First-principles data

With r2SCAN+rVV10, we obtain for monoclinic C10H8O6Pb [C2/c] a volume of 9.6 Å³ per atom.
Calculations on orthorhombic AlGa2La [Ama2] with DFT-r2SCAN yield a plasma frequency of 3.55 eV, a √⟨v_F²⟩ of 5.81 ×10⁵ m/s, a λ × ρ0 of 24.3 ×10⁻¹⁶ Ω m², a smallest principal plasma frequency of 2.74 eV, a max. plasma freq. of 4.76 eV and a ρλ along the most favorable axis of 14.1 ×10⁻¹⁶ Ω m².
With DFT-r2SCAN, we obtain for monoclinic Sn2Ca5N6 [C2/m] an electron mass 4° off the [101] direction of 0.28 m_0, an electron effective mass along the b axis of 0.31 m_0 and an electron m* at 21° relative to the a axis of 0.38 m_0.
With DFT-r2SCAN, we obtain for orthorhombic AuAgLaSr [Amm2] a ρλ figure of merit along the worst transport axis of 28.9 ×10⁻¹⁶ Ω m².
Calculations on Y2Ga2Sn [Cmmm] with DFT-r2SCAN yield a ΔEf of -0.73 eV per atom.
Calculations on monoclinic Sr3Si2P4 [C2/c] with r2SCAN+rVV10 yield a rate of change of the band gap with pressure of -32.7 meV/GPa, a calculated ∂Eg/∂(ln V) of 1.76 eV, a calculated direct-gap volume deformation potential aV of 2.75 eV and an inverse volume compressibility of 53.6 GPa.
Calculations on triclinic C9H7ClN2 [P-1] with r2SCAN+rVV10 yield an energy above the hull (EAH) of 274 meV/atom, a cohesive energy (E_coh) of 5.11 eV per atom and a ρ_calc of 1.57 g cm⁻³.
With DFT-r2SCAN, we obtain for SrRhO3 [I4/mcm] a CIE 1976 lightness of 71, a CIELAB a* of -3, a CIE b* of 14 and a CIELAB chroma C* of 14.
Calculations on Ba2PtSi [P21/m] with DFT-r2SCAN yield a reflectance trough wavelength of 420 nm and a reflectance at the dip of 36 %.
Calculations on tetragonal AlZrHf2 [P4/mmm] with DFT-r2SCAN yield a real part of the dielectric function at 633 nm of 0.27 and an ε2 at 633 nm of 26.
With DFT-r2SCAN, we obtain for hexagonal CuNi3FeLa [P-6m2] a Bader volume averaged over La sites of 20.0 Å³, a Bader volume averaged over Fe sites of 12.6 Å³, a Bader volume averaged over Ni sites of 14.2 Å³ and a Bader volume averaged over Cu sites of 12.8 Å³.
With r2SCAN+rVV10, we obtain for triclinic C6H7ClINO4 [P-1] a nitrogen 2p occupation number per atom of 3.8, a band center ε_2p − E_VBM of occupied N states of -8.53 eV, an iodine 5p occupation number per atom of 4.9, a band center ε_5p − E_VBM of occupied I states of -1.30 eV, a chlorine 3p occupation number per atom of 1.4 and a band center ε_3p − E_VBM of occupied Cl states of -8.68 eV.
Calculations on orthorhombic NpNa2KO4 [Fmmm] with r2SCAN shifted to the HSE06 gap yield a RI at 589 nm (along a) of 1.79, a refractive index nb at 589 nm of 1.91 and a real part of the refractive index for E ∥ c at 589 nm of 1.93.
Calculations on monoclinic BiZrHf2 [P21/m] with DFT-r2SCAN yield a bare intraband plasma frequency ħω_p of 3.09 eV, a minimum principal-axis bare plasma energy ħω_p,min of 2.08 eV, a lowest plasmon excitation energy of 16.29 eV, a fraction of incident sunlight absorbed by an opaque specimen of 48 %, a T_vis of a 10 nm film of 28 % and an energy width ΔE of the hyperbolic window of 0.00 eV.
With r2SCAN+rVV10 shifted to the HSE06 gap, we obtain for monoclinic PuAcLi2Se4 [P2/m] a principal refractive index at 589 nm (axis close to the bc-plane normal) of 2.37, a refractive index (589 nm, 6° from c) of 2.53 and a refractive index nb at 589 nm of 2.60.
Calculations on tetragonal AlIr2TiSr [I-4m2] with DFT-r2SCAN yield a reflectance at 450 nm of 52 %, a reflectance at 550 nm of 44 %, a reflectance at 633 nm of 52 % and a reflectance at 650 nm of 51 %.